Computed values

crystal  case  method  remark  result
amorphous HfO2 with 6.7 OH/nm²  reaction O-H* + Hf(NMe2)4 → O-Hf(NMe2)3* + HNMe2 (Hf(NMe2)4 = tetrakis(dimethylamido)hafnium) at a full inhibitor layer of butyl(dimethylamino)dimethylsilane (bound by SiMe2(nBu)(NMe2) + H* → SiC6H15* + C2H7N; 2.5 per nm²), 1.19 nm² cell  rev-vdW-DF2//r2SCAN+rVV10  not checked against measurements; a surface atom is drawn up, over an unknown barrier; an unconfirmed saddle; one patch of a glass that a learned potential made  ΔE‡ relative to the separated reactants 2.19 eV; transition-state energy relative to the adsorbed state 2.89 eV; inhibitor-induced shift in transition-state energy (inhibited minus uninhibited surface, each at its best site) 3.86 eV
TiN (100), bare  reaction Mo(CO)6 → Mo(CO)5* + CO* at a full inhibitor layer of butylphosphonic acid (bound by BuPO3H2 → PC4H10O3* + ½ H2; 5.6 per nm²), less one molecule per cell,, 1.78 nm² cell  r2SCAN+rVV10  not checked against measurements; a surface atom is drawn up, over an unknown barrier; from a constrained structure, not a true saddle; its electronic state is in doubt  transition-state energy relative to the adsorbed state 5.66 eV